Crystal	Space group	System	Theory	Remark	Result
ditungsten carbide (W₂C)	#162	tin diffusion via vacancies, substitutional on the W site, paired with a W vacancy, chemical potentials limited by the elemental phases or spontaneous vacancy formation, competing compounds neglected	RPBE on r2SCAN geometries	the same calculation in r2SCAN missed its lab check; diffusion in real samples may be far faster	Q with thermal equilibrium vacancies (W-rich limit) 3.66 eV; Q with thermal equilibrium vacancies (C-rich limit) 3.60 eV
4H-SiC	P63mc	Si on C's site next to interstitial H, on the quasi-cubic site of C, net spin 1 μB at charge 0 and 0 μB at charge -1, in a metastable form at charge 0	DD-r2SCAN	one charge is never the lowest (negative U); such values missed their lab check	photoluminescence linewidth at 0 K for recombination of a conduction-band electron with the defect in charge state 0 0.39 eV; 0 K emission peak width (FWHM) for capture of a VBM hole by the -1 charge state 0.35 eV
hydrogenated amorphous silicon (a-Si:H) containing 10% hydrogen (H₁₂Si₁₀₈ supercell)	-	reaction Si-H + H2S → Si-SH + H2 of one molecule with one Si-H bond, d(Si–H) = 1.5 Å for a single typical bond, attacked Si: 1 H, 3 Si, leaving H: 1 Si	r2SCAN+rVV10	not checked against measurements; a learned potential made the glass; other bonds change too; some cells of the glass have a lower form	initial-state energy (molecule next to the bond) referenced to the free gas and the bare glass -0.33 eV
partially F-exchanged Cl–Si(100)-(2×1), one Cl per dimer atom before 6.8 exchanges of Cl for F per nm²	-	one impact of a neutral 25 eV Ar atom, impinging along the normal, aimed 0.1 Å from the highest Si, with the line 0.59 Å from an F atom 1.5 Å over the top and 0.10 Å from an Si atom in the top level, surface at 0 K	r2SCAN	not checked against measurements; one trajectory, not a mean	reaction energy for initial slab + free projectile → relaxed slab + outgoing species at rest 3.25 eV
ordered In₀.₁₂₅Al₀.₈₇₅N	#8	substitutional lithium on the aluminum site (Li_{Al}), ordered alloy, Wyckoff position 2a, coordinated by 4 N at an average distance of 1.91 Å	r2SCAN with HSE06 band edges + a polaron self-interaction correction	a lower state may be missing	E_ZPL (electron capture, initial charge -1) 2.58 eV; lattice relaxation energy for electron capture by the -1 charge state 0.70 eV; ⟨ħω⟩ (e⁻ capture, initial q = -1) 75 meV; lower bound on the HR factor for electron capture at charge -1 9.3; classical ΔE_b for nonradiative electron capture at charge -1 1.27 eV; photoluminescence linewidth at 300 K for recombination of a conduction-band electron with the defect in charge state -1 0.57 eV
aluminum arsenide (AlAs)	#216	Be_Al at the As core of the 90° Shockley partial dislocation, Burgers vector 1/6⟨112⟩, line along ⟨110⟩, glide plane (111), core structure: glide set, with the double-period reconstruction, one defect per 16.1 Å of line	HSE06 on r2SCAN geometries	the same calculation in r2SCAN missed its lab check in Si; includes the potential of a charged line, which depends on the cell	segregation energy to the dislocation for charge state -1, sign chosen so that positive means attraction 0.54 eV
reaction Al(C2H5)3* → Al(C2H5)2* + C2H5* on Al-terminated θ-CuAl2(001) precovered with 3.3 (Cp) per nm²	-	slab area 1.83 × 10⁻¹⁴ cm² per cell	optB88-vdW//rev-vdW-DF2	the same calculation in rev-vdW-DF2 missed its lab check on clean surfaces' barriers; the surface itself rearranges; the layer rearranges into a higher form than its reference, and a lower one may exist; the search may have missed a lower arrangement of the layer; the barrier may be far too high, as the top wasn't joined to the reactant; getting through the layer probably has a higher barrier; no saddle, as the path falls straight to the products	proposed-path barrier height above the adsorbed initial state 1.55 eV; barrier along the proposed path, relative to the gas-phase reactant 0.31 eV
amorphous InGaZnO₄ quenched at 3 K/ps	-	Ga atom (bonded to 6 O; 3.77 Å from the defect) at interstitial H (charge -1; as H on metal; nearest metals In at 1.8 Å, Zn at 2.5 Å, Ga at 2.9 Å, In at 3.1 Å and Ga at 3.1 Å)	r2SCAN	not checked against measurements; a learned potential made the glass; usually not the lowest form at this charge; includes a lasting rearrangement of the glass; without the cell's charged background, about 0.2 eV higher per unit of positive charge; with the core hole its sign may differ	Ga 1s XPS binding energy shift (initial-state approximation) referenced to the mean of all Ga sites in the defect-free film -0.18 eV; Ga 1s binding energy shift in the initial-state approximation, relative to the same atom without the defect -0.23 eV
ordered In₀.₂₅Al₀.₇₅As	#215	substitutional tungsten on the indium site (W_{In}), alloy with ordered site occupancies, growth conditions best suited to forming the defect, μ_W − μ_W(elemental) = 0 eV, μ_In − μ_In(elemental) = -0.62 eV	r2SCAN with HSE06 band edges	not checked against measurements	charge-state +3 formation energy (E_F at the VB maximum) 2.19 eV; charge-state +2 formation energy (E_F at the VB maximum) 1.82 eV; charge-state +1 formation energy (E_F at the VB maximum) 1.74 eV; charge-state 0 formation energy (E_F at the VB maximum) 3.12 eV; charge-state -1 formation energy (E_F at the VB maximum) 5.08 eV; charge-state -2 formation energy (E_F at the VB maximum) 7.50 eV
splitting of Hf(CH₂)* into Hf* and CH₂* on Si-terminated HfSi(210), indexed with b < c < a	-	-	rev-vdW-DF2	this method missed its lab check	E_TS − E_IS, with the adsorbed reactant as initial state 0.87 eV
RhO* dissociation to Rh* and O* on the Rh(100) surface	-	-	r2SCAN+rVV10//rev-vdW-DF2	the same calculation in rev-vdW-DF2 missed its lab check	E_TS − E_IS, with the adsorbed reactant as initial state 0.26 eV
gas-phase EI fragmentation ScCl₂(NiPr₂) + e⁻ → [NiPr₂]⁺ (rearrangement ion) + ScCl₂ + 2e⁻	-	-	B2GP-PLYP-D3(BJ)//ωB97X-D3(BJ)	not checked against measurements	thermodynamic energy threshold E_thr at 0 K 8.87 eV
amorphous Al2O3 with 7.2 OH per nm²	-	C atom (bonded to 2 H and 2 C; C-C 1.53 to 1.54 Å) of intact adsorbed BuPO3H2, coverage 0.45 per nm²	HSE06 ΔSCF on r2SCAN+rVV10 geometries	its lab check passed, but had no case like this; one small patch, and a learned potential made the glass; the surface is metastable, as it has a lower form	C 1s BE (vs. E_vac of the adsorbate-free surface, one-point calibration to experiment) 290.61 eV
tetragonal lead titanate	#99	substitutional scandium on the lead site (Sc_{Pb})	HSE06	-	d_min(Sc–O), q = +1 2.07 Å; Sc off-site displacement, q = +1 0.49 Å; d_min(Sc–O), q = 0 2.08 Å; Sc off-site displacement, q = 0 0.49 Å
reactant complex of the gas-phase abstraction Rh(Me-amd)(CO)2 + CH3 → Rh(CH3NC(CH2)NCH3)(CO)2 + CH4	-	doublet; Me-amd: N,N'-dimethylacetamidinate	PW6B95-D3(BJ)//ωB97X-D3(BJ)	not checked against measurements	relative enthalpy at 298 K (vs. separated reactants) -6.0 kJ/mol
*CH₃OH → *CH₃O + *H on Ni₂Al₃(10-11) (Al-terminated)	-	-	rev-vdW-DF2	not checked against measurements	reaction energy at infinite separation of the adsorbed species -1.48 eV
HCHO adsorbed on Ir(111) precovered with 7.8 Cl per nm²	-	1.03 nm² cell	rev-vdW-DF2	the layer rearranges into a higher form than its reference, and a lower one may exist; an adsorbed state may be short-lived; the search may have missed a lower arrangement of the layer	d_min(O–Ir), adsorbate O to surface Ir 2.08 Å; longest C-H bond length in the adsorbate 1.10 Å; C–O bond length in the adsorbate 1.25 Å
adsorbed N(CH₃)₂ on Pt(111)	-	-	rev-vdW-DF2	this method missed its lab check	formation energy relative to CH₄(g), NH₃(g) and H₂(g) 1.49 eV
reaction AlH2(N(CH3)3)* → AlH(N(CH3)3)* + H* on Al/Cu-terminated η2-CuAl(001) (axes b < c < a)	-	-	rev-vdW-DF2	this method puts whole depositions too far uphill	reaction energy at infinite separation of the adsorbed species 0.20 eV
surface reaction HCOOH_ads → HCOO_ads + H_ads on Mo(110) with 2.7 × 10¹⁴ cm⁻² of preadsorbed N(CH₃)₂	-	slab area 1.12 × 10⁻¹⁴ cm² per cell	rev-vdW-DF2	this method missed its lab check on clean surfaces' barriers	E_TS − E_IS, with the adsorbed reactant as initial state 0.36 eV; reverse E_a relative to isolated adsorbed products 1.78 eV; ΔE_a,app (covered − clean), with gas-phase reference states -0.12 eV
α-cristobalite SiO2(101) with 4.9 single silanols per nm²	-	reaction O-Co(C5H5)* + H2O2 → O-Co(OOH)* + CpH (co-reactant's ligand exchange; following O-H* + CoCp2 → O-Co(C5H5)* + CpH; the grafted Co is bonded to one O and one OH of the surface), 1.63 nm² cell	transition-state theory on ωB97M-V//r2SCAN+rVV10	r2SCAN+rVV10 missed its lab check on barriers; a lower path may exist; a spin crossing wasn't calculated; the products lie above the transition state; the reference surface isn't in its lowest form; the reference surface relaxed to a lower form; the surface rearranged as it relaxed	log10 of the rate coefficient in s⁻¹ for crossing the barrier out of the adsorbed state at 300 °C 8.0; log10 of the rate coefficient in s⁻¹ for crossing the barrier out of the adsorbed state at 400 °C 8.9
niobium nitride (NbN)	#187	In impurity, chemical potentials bounded by the elemental phases or spontaneous vacancy formation, competing compounds not considered	r2SCAN	this method missed its lab check	Q (V_Nb mechanism, equilibrium, Nb-rich, from the most stable site) 6.25 eV; equilibrium activation energy for diffusion by the N vacancy mechanism, relative to its most stable site (Nb-rich limit) 9.48 eV; equilibrium activation energy for diffusion by the Nb vacancy mechanism, relative to its most stable site (N-rich limit) 3.59 eV; Q (V_N mechanism, equilibrium, N-rich, from the most stable site) 17.45 eV
defect complex V_O + 2 H near the heterointerface of an amorphous HfO₂ film on amorphous SiO₂	-	5.5 Å into the a-SiO₂ from interface 1	HSE06	one site in one model; the passivant doesn't stay bonded at the defect; its depth differs with its charge; this method missed its lab check	Fermi contact coupling of 29Si at the atom carrying the most spin, charge state +3 -966.2 MHz
reaction 3 MoBr4(g) + SiHCl3(g) + 11/2 H2(g) → Mo3Si(s) + 3/2 Br2(g) + 9 HBr(g) + 3 HCl(g)	-	-	optB88-vdW//rev-vdW-DF2	this method missed its lab check, putting depositions too far uphill	electronic contribution to the reaction energy 6.04 eV; free energy of reaction, ΔG_r, at 200 °C and a partial pressure of 1 bar for each gas 3.57 eV; free energy of reaction, ΔG_r, at 300 °C and a partial pressure of 1 bar for each gas 3.08 eV; free energy of reaction, ΔG_r, at 400 °C and a partial pressure of 1 bar for each gas 2.61 eV